Formula; System; Theory; Remark; Result
Zn2SnO4 (P4122) with Ce on 6.25% of the Zn sites (1.5×10²¹ cm⁻³); periodic array of neutral dopants, site beside 4 O, at the undoped r2SCAN lattice, site symmetry 2, no spin-orbit coupling; TASK on r2SCAN geometries; not checked against measurements; "shift on doping of the fourth-lowest level into which the valence band edge splits (minority spin) 0.000 eV; spectral weight of the fourth-lowest level into which the valence band edge splits (minority spin) 41 %"
SiGe (space group F-43m) doped with O to 1.5×10²¹ cm⁻³ (6.25% substitution of Si); ordered alloy, periodic array of neutral dopants, at the undoped r2SCAN lattice, site symmetry mm2, no spin-orbit coupling; r2SCAN; "not checked against measurements; the host is distorted throughout the cell; another form is close in energy, and other methods may prefer it; its carriers are neither clearly free nor bound"; "shift on doping of the fourth-lowest level into which the valence band edge splits 0.717 eV; spectral weight of the fourth-lowest level into which the valence band edge splits 15 %"
InAlP2 (P-4m2) with C on 3.12% of the In sites (3.4×10²⁰ cm⁻³); ordered alloy, periodic array of neutral dopants, at the undoped r2SCAN lattice, site symmetry m, no spin-orbit coupling; r2SCAN; "not checked against measurements; another form is close in energy, and other methods may prefer it"; "shift on doping of the fourth-lowest level into which the valence band edge splits (majority spin) 0.276 eV; spectral weight of the fourth-lowest level into which the valence band edge splits (majority spin) 11 %"
R3m-phase InGaZnO₄ doped on the Zn site at Sb/(Sb + Zn) = 25 at.% (3.1×10²¹ Sb atoms/cm³); crystal with Ga and Zn in different layers, neutral dopants repeated periodically, lattice constants of the undoped crystal (r2SCAN), site symmetry 1, SOC excluded; LAK on r2SCAN geometries; "not checked against measurements; the host is distorted throughout the cell; another form is close in energy, and other methods may prefer it; the valence band edge is ill-defined"; "shift on doping of the fourth-lowest level into which the valence band edge splits 0.454 eV; spectral weight of the fourth-lowest level into which the valence band edge splits 8 %"